crystal	symmetry	measured	method	calculated bandgap energy [eV]
monoclinic CrMgO4	C2/m	-	HSE	3.9
trigonal In2Bi4Se9	P-3c1	-	HSE06+D3	0.7
hexagonal Ir3Sc5	P63/mcm	-	r²SCAN	0.0
trigonal Bi2SrO6	P-31m	optical gap 2.0 eV (diffuse reflectance)	r²SCAN	1.8
rhombohedral Ga4RhNi3	R3	-	r²SCAN	0.0
monoclinic BeGeSbP	Cc	-	G0W0 with spin-orbit coupling	0.8
monoclinic Sr3Ge2P4	P21/c	-	HSE	1.5
monoclinic SnMgNa2Te4	C2	-	HSE	1.7
SrBe3O4	P-62c	-	HSE	5.7
GeSb2S4	R3m	-	HSE	0.4
triclinic CsGeTaS5	P-1	CsGeTaS5 (triclinic): band gap 1.99 eV	HSE	1.7
Cs2Hf(BO3)2	R-3m	-	r²SCAN	4.5
TaBO4	I41/amd	-	an optimally tuned hybrid with spin-orbit coupling	5.9
monoclinic MgCu2SiSeS3	Cm	-	HSE	2.7
KLa5Te8	I-4	-	HSE	1.8
zircon-type ZrSiO4	-	band gap 6.5 eV (body-centred tetragonal, approximate)	PBE0	7.3